Computed values

Task: estimate the r2SCAN+SOC result for the (001) surface plane of CuSn₂ (space group Pnma) (11.7 Å thick film) (remark: doubtful).
Answer: density of states within about 0.2 eV of the Fermi energy 0.487 states/eV per atom

Q: What does DFT-HSE06 give for the (110) surface plane of BaCa₂Mg (space group P4/mmm) (8.3 Å thick film)?
A: The calculated electronic band gap is 0.00 eV.

Task: estimate the DFT-PBEsol result for the neutral S vacancy (site 2 of 5) in a sheet of GeS₅Se₅Sn₄ (periodic cell with 30 atoms) (remark: doubtful).
Answer: ionization energy 5.96 eV

Task: estimate the PET-OMat-S (machine-learned potential) result for Ag7CuAu (space group Cm).
Answer: transverse sound velocity v_t of the polycrystalline aggregate 1.455 km/s and Debye temperature from elastic constants 189.5 K

Task: estimate the optB88-vdW result for ZrPdTe4 (space group P-3m1).
Answer: density of states within about 0.4 eV of the Fermi energy 0.453 states/eV per atom

Q: What does DFT-r2SCAN give for AuC₆Mn₂₂ (space group R3m) (remark: doubtful)?
A: The density of states within about 0.4 eV of the Fermi energy is 0.712 states/eV per atom, the spin polarisation in the vicinity of the Fermi level is -6.93 % and the largest local magnetic moment (spin contribution) is 3.161 μB.

Task: estimate the PBEsol+DMFT result for a (101̄0) slab of CrGeTa (approximately 12 Å thick, indexed in the unit cell of the ordered structure).
Answer: maximum dynamically screened moment of a d shell in the paramagnetic state 2.308 μB and instantaneous d-shell moment (maximum over sites) 2.934 μB

Q: What does DFT-HSE06 give for N substituting for S in K₂Li₂SSe (space group P4mm) (sublattice concentration 1/4)?
A: The cell parameter a is 4.368 Å, the cell length c is 7.099 Å, the average distance from the dopant site to its 4 nearest neighbors is 2.111 Å and the change in average atomic volume is -1.713 %.

Q: What does DFT-HSE06 give for the (010) surface plane of C₆Hf₅Ta (space group C2/m) (14.6 Å thick film) (remark: doubtful: it includes the strain energy of another functional's geometry)?
A: The E_surf is 3.81 J/m².

Q: What does DFT-r2SCAN give for a neutral Te vacancy in La2TeH4 (space group R-3m) (49-atom cell)?
A: The mean outward relaxation of the nearest neighbours around the defect is -0.027 Å and the largest host-atom relaxation distance is 0.096 Å.

Q: What does DFT-HSE06 give for the (100) surface plane of NNi₂Ti₆ (space group C2/m) (5.0 Å thick film)?
A: The electron work function is 4.66 eV.

Task: estimate the HISS result for Br substituting for Te (next to 3 Hf) in a sheet of Hf₃Se₆SnTe₂ (sublattice concentration 1/6).
Answer: density of states within about 0.4 eV of the Fermi energy 0.095 states/eV per atom